Computed values

| Crystal | Space group | Case | Theory | Remark | Result |
|---|---|---|---|---|---|
| polar orthorhombic (Pca21) ZrO₂ with Si on 6.25% of the cation sites | - | coherent with the (001) plane of the polar phase at -3% biaxial strain, in its own most stable orientation, one SQS supercell (Zr₃₀Si₂O₆₄) | r2SCAN+rVV10 | - | effective coordination number of Si 4.8; mean bond length of Si 1.732 Å; effective coordination number of Zr 6.4; mean bond length of Zr 2.127 Å; effective coordination number of O 3.0; mean bond length of O 2.079 Å |
| acid hydrolysis of the Hf–O bond in the HfO₂ cluster model Hf(OH)₃-OHf(OH)₃ by aqueous H₃O⁺ | - | no further explicit waters, etchant at 1 mol/L, hydrolysis | ωB97M-V/C-PCM//B3LYP-D4 | this method missed its lab check; the metal has fewer neighbors than in many solids, so may react far more easily than its film; the metal may hold too few waters; with so few waters the separated reactants lie too high, so the etchant seems too reactive; ωB97M-V's barriers on metals are below measured ones; forms with a further bridge, which can be much lower, were left out | Gibbs energy barrier at 25 °C (largest rise from the reactants or any minimum reached first) 107.8 kJ/mol; log10 of the Eyring rate per bond in s⁻¹ (25 °C, 1 mol/L of etchant) -6.1 |
| the gas-phase dissociation MoCl3(OEt) → MoCl3 + OEt | - | - | PBE0-D3(BJ)//ωB97X-D3(BJ) | not checked against measurements; a structure keeps a stray imaginary mode | bond dissociation energy at 0 K 3.19 eV |
| an adlayer of CH on Co/Si-terminated CoSi(100) | - | 1.17 nm² cell | r2SCAN+rVV10//rev-vdW-DF2 | not checked against measurements; the energy of spin polarization is rev-vdW-DF2's; the slab's lower magnetic state isn't used | mean formation energy per adsorbate (3.4 per nm², against CH4(g) and H2(g)) 1.26 eV |
| unsupported 6-cation-layer ZrO₂ (-111) slab cleaved from the monoclinic P21/c phase | - | Zr-site Sr doping at mid-thickness, 1 Sr and 1 vacant O site per 44 Å² of film, uncapped | r2SCAN+rVV10 | not checked against measurements | mean effective coordination number of Sr 6.4; mean bond length of Sr 2.453 Å; mean Bader charge of Sr 1.60 e; shortest distance from Sr to O vacancy 1.68 Å; mean change in the bond vectors far from the dopants 0.05 Å |
| the gas-phase dissociative electron attachment e⁻ + PtMe → Pt⁻ + CH3 | - | - | CCSD(T)//ωB97X-D3(BJ) | not checked against measurements | thermochemical threshold energy at 0 K 0.85 eV |
| Cu | Fm-3m | indium replacing copper at the 60-degree (1/2)⟨110⟩ dislocation, b = 1/2⟨110⟩, line direction ⟨110⟩, slip plane (111), defect spacing of 7.6 Å along the line | RPBE on PBEsol geometries | the same calculation in r2SCAN missed its lab check | binding energy to the dislocation (positive if they attract) 0.35 eV |
| OsSi | Pm-3m | interstitial Os (Osᵢ), near-⟨01-1⟩ Os-Os split interstitial on the Os site | r2SCAN | - | relaxation volume (108-site supercell) 30.5 Å³; Bader charge of the interstitial Os atom -1.44 e |
| Cl(ads) on TiSi(210) (Si termination, cell axes b < c < a) | - | - | optB88-vdW//rev-vdW-DF2 | the same calculation in rev-vdW-DF2 missed its lab check on binding energies | harmonic free energy of adsorption at 10 Pa (200 °C) -2.79 eV; harmonic free energy of adsorption at 10 Pa (300 °C) -2.59 eV; harmonic free energy of adsorption at 10 Pa (400 °C) -2.39 eV |
| unmodified ruthenium (0001) | - | ordered monolayer of the thiol C11H24OS (R-SH → RS* + ½ H2, R = 11-hydroxyundecyl), coverage 4.54 molecules nm⁻², 2 per surface cell | rev-vdW-DF2 | not checked against measurements | reaction energy per molecule (from the uncoated surface and the gas, negative if favourable) -3.11 eV; reaction energy per area (from the uncoated surface and the gas, negative if favourable) -14.1 eV/nm²; work function of the uncoated surface 5.34 eV |
| HfO₂:Lu,Ta (12.5 and 12.5 cat%, respectively) in the monoclinic P21/c phase | - | zero stress, one Hf₂₄Lu₄Ta₄O₆₄ special quasirandom structure (SQS) | r2SCAN | - | mean static permittivity (at fixed strain) 18.5; lowest principal static permittivity (at fixed strain) 15.1; middle principal static permittivity (at fixed strain) 19.2; highest principal static permittivity (at fixed strain) 21.2 |
| TaN(11-22) | P-6m2 | WC-type structure, 15.4 Å slab, relaxed in the 1×1 cell, cut between atomic planes 1.03 Å apart, with Ta and N outermost on both sides, for the Ta atom 0.97 Å below the outermost atom | r2SCAN | - | outward displacement from the bulk site 0.02 Å; lateral displacement from the bulk site 0.04 Å; Bader charge 1.65 e; shortest Ta-N distance 2.185 Å |
| otherwise H-covered Si(001)-2×1 | - | band of the Ge-Si stretch of SiH3 bonded to Ge (2 modes per cell) at the reacting site after the step Si2H6(g) → SiH3* + SiH3* (at neighbouring atoms of two dimers in one row (bare Ge and bare Ge)), 2.4 nm² cell | rev-vdW-DF2 | the product may have lower forms | harmonic wavenumber (intensity-weighted mean) 335 cm-1 |
| rutile SnO₂ | P4₂/mnm | Ca substituting for Sn (Ca_Sn) | HSE06 | the carriers may be the host's own; a charge may not be stable; the host's gap may be too narrow | transition level above valence band (+1/0) 0.61 eV; transition level below conduction band (+1/0) 2.25 eV |
| conversion of surface-bound cyclo[C(CHCH)CHCHCHCH] to cyclo[C(CCH)CHCHCHCH] by O adatoms, with OH* as co-product, on Mo(110) | - | - | rev-vdW-DF2 | not checked against measurements | reaction energy (each species adsorbed separately) 0.73 eV |
| unsupported 6-cation-layer ZrO₂ (100) slab cleaved from the monoclinic P21/c phase | - | 2 F in place of one O, substitution density 2 per 28 Å² on each surface | HSE06 on r2SCAN+rVV10 geometries | not checked against measurements; the k-mesh can miss a band edge | ionisation energy (mean of both faces) 8.18 eV; electron affinity (mean of both faces) 3.01 eV; computed band gap (counting any surface states) 5.18 eV |